Ni3Ga2Te2 (space group R-3m) by DFT-r2SCAN => average volume per atom 17.6 Å^3/atom